Calculated properties

NaCl-type ScO was studied in r²SCAN, for the best-conducting or the mean polarisation, where its energy of the lowest-lying plasmon mode for the most conducting or the mean polarization equals 4.16 eV.
Within r²SCAN, for the best-conducting or the mean polarisation, PtAu$_2$Al$_6$ (No. 71) is found to have an energy of the lowest-lying plasmon mode for the most conducting or the mean polarization of 2.58 eV.
Y2CuAl (Fm-3m) was studied in r²SCAN, for the best-conducting or the mean polarisation (remark: above a zero of ε1 at 0.39 eV that is too damped to count), where its energy of the lowest-lying plasmon mode for the most conducting or the mean polarization equals 12.80 eV.
Within r²SCAN, for the best-conducting or the mean polarisation, MgHfB$_4$ (No. 191) (remark: above a zero of ε1 at 1.50 eV that is too damped to count) is found to have an energy of the lowest-lying plasmon mode for the most conducting or the mean polarization of 20.17 eV.